Calculations on MnVP2 (space group Pmc2_1) with r²SCAN yield a net magnetic moment μ of 0.00 Bohr magnetons per atom.
With r²SCAN, we obtain for ordered LaGa0.5Al3.5 (space group P-4m2) (remark: metallic, and in good metals electrons carry most of the heat) a K/G of 2.66, a v_l of 5.04 km s⁻¹, a transverse acoustic velocity of 2.52 km s⁻¹, an average sound velocity of 2.83 km s⁻¹, a Debye characteristic temperature of 304 K and a minimum lattice thermal conductivity of 0.73 W/m·K.
With r²SCAN, we obtain for PdNb3 (space group Cmmm) (remark: metallic, and in good metals electrons carry most of the heat) an electronic thermal conductivity LσT at 300 K (Wiedemann–Franz) of 38 W/m·K, a K/G of 3.13, a v_l of 5.34 km s⁻¹, a transverse acoustic velocity of 2.53 km s⁻¹, an average sound velocity of 2.85 km s⁻¹, a Debye characteristic temperature of 329 K and a minimum lattice thermal conductivity of 0.87 W/m·K.
Calculations on CsAgOsBr6 (space group P312) with r2SCAN+rVV10 yield a conduction-band effective mass parallel to the ab plane of 10 mₑ.
With r²SCAN, we obtain for Cd2Th (space group P6/mmm) a bulk elastic modulus of 72 GPa.
With r²SCAN, we obtain for Ca2CmSbO6 (space group Pc) an electron effective mass of 0.67 mₑ.
Calculations on NbTiC2 (space group R-3m) with r²SCAN yield an unscreened Drude ħω_p of 5.91 eV, a lowest principal unscreened plasma frequency of 5.86 eV, a lowest plasmon energy ħω_pl of 23.16 eV, an opaque-surface solar absorptance α_sol of 49 %, a T_lum (film thickness 10 nm) of 41 % and an energy width ΔE of the hyperbolic window of 0.00 eV.
Calculations on V2CrFe (space group Fm-3m) with r²SCAN yield an average spin moment per V atom including induced moments of 1.68 μB, an average spin moment per Cr atom including induced moments of 1.89 μB and an average spin moment per Fe atom including induced moments of 2.04 μB.
With r2SCAN+rVV10, we obtain for Zr3Mn2Se8 (space group C2/m) a Mn 3d electron count per atom (filled states) of 5.3, an occupied Mn 3d band centre relative to the VBM of -2.99 eV, a Zr 4d electron count per atom (filled states) of 2.7, a Se 4p electron count per atom (filled states) of 4.7 and an occupied Se 4p band centre relative to the VBM of -2.75 eV.
With r2SCAN+U, we obtain for SnMn5O8 (space group C2) an elastic constant C11 of 193 GPa, an elastic constant C12 of 137 GPa, an elastic constant C13 of 114 GPa, an elastic constant C22 of 209 GPa, an elastic constant C23 of 120 GPa and an elastic constant C33 of 166 GPa.
Calculations on C6H4N2O2S3 (space group P2_1/c) with r2SCAN+rVV10 yield a m_h* along c of 2.3 mₑ and a hole effective mass perpendicular to the bc plane of 25 mₑ.
With r²SCAN, we obtain for Mg4InSn3 (space group Pmmm) a minimum Mg–In interatomic distance of 3.15 angstrom and a minimum Mg–Sn interatomic distance of 3.15 angstrom.
With r2SCAN+rVV10, we obtain for Ho2LaNa3Te6 (space group C2/m) a mean Bader atomic volume of sodium of 10.1 Å3, a mean Bader atomic volume of lanthanum of 23.1 Å3, a mean Bader atomic volume of holmium of 17.5 Å3 and a mean Bader atomic volume of tellurium of 48.9 Å3.
With r²SCAN, we obtain for CoGeS (space group P2_1/c) a m_e* (9° from c*) of 1.5 mₑ, an electron m* at 9° relative to the a axis of 3.1 mₑ and an electron m* (∥ b) of 3.4 mₑ.
Calculations on Sr3CuPtO6 (space group C2/c) with r²SCAN yield a Cu spin moment magnitude (with SOC) of 0.62 μB.
Calculations on FeTb2Si2 (space group C2/m) with r²SCAN yield an imaginary part of the interband dielectric function at 3 eV of 12 and an imaginary part of the interband dielectric function at 5 eV of 9.5.
Calculations on In2Au8Mn (space group C2/m) with r²SCAN yield a net magnetic moment μ of 0.00 Bohr magnetons per atom.
Calculations on thortveitite-type Ca2As2O7 (space group C2/m) with r²SCAN yield a mean Bader atomic volume of calcium of 12.4 Å3, a mean Bader atomic volume of arsenic of 7.5 Å3 and a mean Bader atomic volume of oxygen of 17.0 Å3.
Calculations on Tl2Rh2PuO6 (space group C2/m) with HSE yield a calculated VBM–CBM gap of 1.44 eV.
With r²SCAN, we obtain for HfPtAl (space group P-62m) a bulk elastic modulus of 175 GPa.
With r²SCAN, we obtain for Al2GaMg2 (space group Cmmm) an absorption cross section per particle volume (C_abs/V) for a small sphere immersed in water, 400 to 700 nm of 5.5 μm²/μm³ and an absorption cross section per particle volume (C_abs/V) for a small sphere immersed in water, 700 to 1350 nm of 1.6 μm²/μm³.
With r²SCAN, we obtain for MoWBiNaO8 (space group I-4) an n-type DOS effective mass of 4.8 mₑ, an electron effective density of states (Nc) at 300 K of 2.6e+20 cm^-3, an energy of the next conduction band above the lowest one of 0.31 eV, a hole effective mass of 1.7 mₑ, a density-of-states mass m_d* for holes of 3.6 mₑ and a 300 K effective density of valence-band states N_V of 1.7e+20 cm^-3.
When LaSF (tetragonal, PbFCl type, P4/nmm) is measured, the refractive index is 2.06 (least principal value, immersion). With r2SCAN shifted to the HSE06 gap, we obtain for LaSF (lanthanum fluoride sulfide) (space group P6_3/mmc) a long-wavelength refractive index of 2.08, a high-frequency dielectric constant of 4.32, a refractive index at 589 nm of 2.16, a double refraction at long wavelengths of 0.074, a Δn(589 nm) of 0.086 and a V-number of 18.
With r2SCAN+U+rVV10, we obtain for CoTl3Cl6 (space group Cmc2_1) a Co spin moment magnitude (with SOC) of 2.60 μB and a total spin mag. moment incl. SO coupling of 3.96 μB per formula unit.
With r²SCAN, we obtain for ordered Mg0.5Cd0.5S (space group P-4m2) a hole effective mass m_h* in the (001) plane of 1.1 mₑ and a m_h* along c of 1.4 mₑ.
Calculations on PdCo2Y6 (space group Immm) with r²SCAN yield a μ_0M of 0.028 T and a spin polarization ratio at the Fermi level of 12 %.
With r²SCAN, we obtain for Rh2Mg2La (space group I4/mmm) a ρλ product along the least favorable axis of 22.5 ×10⁻¹⁶ Ω m².
Calculations on PbBe2P2O8 (space group P2_1/c) with r²SCAN yield a K/G of 1.77, a v_l of 5.46 km s⁻¹, a transverse acoustic velocity of 3.10 km s⁻¹, an average sound velocity of 3.45 km s⁻¹, a Debye characteristic temperature of 450 K and a minimum lattice thermal conductivity of 1.2 W/m·K.
Calculations on Bi2La2Sr (space group P4/mbm) with r2SCAN+rVV10 yield a volume per atom of 35.3 Å3/atom.
With r2SCAN+rVV10, we obtain for HfTl2Br2Cl4 (space group C2/m) an energy separation between the two highest valence bands of 0.04 eV.
Calculations on C16H39NaO6Si3 (space group R3) with r2SCAN+rVV10 yield an elastic constant C11 of 14.0 GPa, an elastic constant C12 of 5.4 GPa, an elastic constant C13 of 3.9 GPa, an elastic constant C33 of 20.5 GPa, an elastic constant C44 of 4.5 GPa and an elastic constant C14 of -1.7 GPa.
With r²SCAN, we obtain for NpFr3F7 (space group Cm) a formation energy of -3.45 eV/atom.